Calculated properties

Ir5Sn7 (I4mm) was studied in r2SCAN+rVV10, where its mean density of states in a window of roughly ±0.4 eV centred on E_F equals 0.348 states/eV per atom. Pd-site Ni (Ni_Pd) in B2 PdCu (site fraction 1/16) was studied in DFT-PBEsol, where its mean density of states in a window of roughly ±0.4 eV centred on E_F equals 1.137 states/eV per atom, its spin polarization near the Fermi level equals -5.61 %, its total magnetic moment per cell equals 0.600 Bohr magnetons and its max. atomic spin moment m_s equals 0.351 Bohr magnetons. ScTe (scandium monotelluride) (P6_3/mmc) was studied in SCAN+rVV10, where its mean density of states in a window of roughly ±0.4 eV centred on E_F equals 0.641 states/eV per atom. Within HSEsol, ScBiS2 (C2/c) is found to have a mean density of states in a window of roughly ±0.4 eV centred on E_F of 0.121 states/eV per atom. AgCu7 (Fmmm) was studied in vdW-DF2, where its mean density of states in a window of roughly ±0.4 eV centred on E_F equals 0.311 states/eV per atom. Within optB88-vdW, the neutral Mn vacancy (V_Mn) in Cr5MnSi2 (P-4m2) (32-atom supercell) is found to have a mean density of states in a window of roughly ±0.4 eV centred on E_F of 0.799 states/eV per atom. Hf4Ti2Si3Ge (Cm) was studied in DFT-HSE06, where its mean density of states in a window of roughly ±0.4 eV centred on E_F equals 0.444 states/eV per atom and its energy relative to the composition-weighted average of Hf2TiSi2 and Hf2TiGe2 in their C2/m forms equals 12.93 meV atom⁻¹. Au-site Ga (Ga_Au) (14-fold site) in Mg4Au3Cu (R-3m) (site fraction 1/12) was studied in r2SCAN+SOC, where its mean density of states in a window of roughly ±0.4 eV centred on E_F equals 0.290 states/eV per atom.